First-principles data

At the rev-vdW-DF2 level, the band of the Ge-H stretch of GeH bonded to B, Ge and two Si (one mode per cell) at the reacting site after the step BH3(g) → BH2* + H* (at the two atoms of one dimer (bare Ge and bare Ge)) on clean Si(001)-2×1 (2.4 nm² cell) (remark: not checked against measurements; the product may have lower forms) shows an IIR per cell (E ⊥ surface) of 10 km/mol. According to PBEsol ΔSCF on r2SCAN geometries, Zn on In's site in bixbyite In2O3 (space group Ia-3) (charge -1, on the In site with 6 O at 2.18 Å, atom: O with 3 In at 2.11 to 2.20 Å and 1 Zn at 2.17 Å, 2.2 Å from the defect) (remark: such values missed their lab check) has a change in oxygen 1s binding energy from its perfect-crystal value of -0.63 eV. According to r2SCAN on r2SCAN+rVV10 geometries, a surface Zr atom (bonded to 6 O, and to F of the adsorbate; 1.5 Å below the adsorbate-free surface's top heavy atom; one of 2 alike) beside reacted ClF3 (split into ClF (on O) and 2 × F (on Zr)) on ZrO2(-111) (monoclinic, hydroxylated, bridging OH at 4.5 nm⁻²) (at a coverage of 0.75/nm²) (remark: other products may be lower) has a Bader charge on Zr in the ground state of 2.69 e, a net Bader charge of the core-ionized zirconium atom, core-hole charge included of 2.76 e and an initial-state Zr 3d5/2 CLS range over like atoms (max − min) of 0.13 eV. According to ωB97M-V/SMD//B3LYP-D4 with 12 explicit outer waters, the reaction of [BF2(OH)(H2O)] with HF in water to give [BF3(H2O)] and H2O (remark: not checked against measurements, and ωB97M-V/SMD's mean absolute error on binding constants is 1.8 log units) has a log Keq at 25 °C of 2.8 and a standard Gibbs free energy of reaction at 25 °C of -16.0 kJ/mol.